Calculated properties

With rev-vdW-DF2, we obtain for the reaction CH2* → CH* + H* on Si-terminated CoSi2(111) precovered with 16.1 Si per nm² (1.12 nm² cell) (remark: not checked against measurements) a surface reaction energy ΔE, each adsorbate in its own cell of 0.59 eV.
Calculations on gaseous AuCl(PH3) (name: chloro(phosphine)gold) with ωB97X-D3(BJ) yield a zero-point energy EZP of 0.801 eV, a lowest normal-mode frequency (harmonic) of 96 cm^-1 and an ω_max (harmonic) of 2529 cm^-1.
Calculations on a substitutional aluminum atom next to a chromium interstitial (Al_Si–Cr_i) in diamond cubic Si (Fd-3m, no. 227) (charge +1, spin 2, about Cs symmetry, nucleus: Al with 4 Si at 2.36 to 2.55 Å and 1 Cr at 2.48 Å, part of the defect, 2.48 Å from the atom with the most spin) with r²SCAN on HSE06 geometries (remark: the isotropic part lacks core polarization) yield an isotropic ²⁷Al HFCC of -10.1 MHz and a ²⁷Al anisotropic hyperfine constant b (A∥ = a + 2b) of -2.59 MHz.
With ωB97M(2)//PBE0-D3(BJ), we obtain for the gas-phase reaction Ni(acac)2 + H2 → NiH(acac) + Hacac (acac: acetylacetonato) (remark: not checked against measurements; a ground state's spin is unsure) a reaction enthalpy at 298 K of 202.0 kJ/mol.
With ωB97X-D3(BJ), we obtain for the protonolysis reaction Rh(CH2CHCH2)3(g) + HI(g) → Rh(CH2CHCH2)2I(g) + CH3CHCH2(g) a length of the new rhodium–iodine bond in the first reaction product of 2.64 Å, a MBO(Rh–I) for the new bond in the first product of 0.83, a charge on Rh in the first product from Hirshfeld population analysis of 0.30 e, a length of the new hydrogen–carbon bond in the second reaction product of 1.10 Å and a Mayer bond order of the second product's new hydrogen–carbon bond of 0.96.
With HSE06 on r²SCAN geometries, we obtain for an O atom (bonded to 2 In and 2 Zn; 3.46 Å from the defect) at interstitial H (charge +1; as a hydroxyl; nearest metals Zn at 2.5 Å, Zn at 2.5 Å, In at 2.8 Å, In at 2.9 Å and In at 3.1 Å) in amorphous indium zinc oxide with an atomic In:Zn ratio of 1:1 (remark: such values missed their lab check; a learned potential made the glass) a ¹⁷O quadrupole coupling constant (C_Q) of 2.40 MHz.
With r²SCAN+rVV10, we obtain for a C atom (in C6H18HfN3; bonded to 3 H and N; C-N 1.44 Å) of the adsorbed product of the step Hf(NMe2)4 → Hf(NMe2)3* + NMe2* on Ru(0001) (clean surface) (adsorption density 0.99 nm⁻²) (remark: the product may have lower forms) a length of the shortest carbon–hydrogen bond of 1.09 Å, a longest C–H bond length of 1.10 Å and a height h above the top non-H atom of the adsorbate-free slab of 4.0 Å.
Calculations on the formation of TiCl3 and HCl from TiCl4 and a free H atom via gas-phase abstraction with ωB97X-D3(BJ) yield a distance between the Ti and Cl atoms of the reacting bond in the first reactant of 2.16 Å, a Mayer bond order of the first reactant's reacting titanium–chlorine bond of 1.20 and a Ti partial charge in the first reactant (Hirshfeld scheme) of 0.42 e.